DFT results

In2TiF6 in C2/m, strained +4.5% in shear between [001] and [010]
functional: TPSSh
calculated bandgap energy: 1.97 eV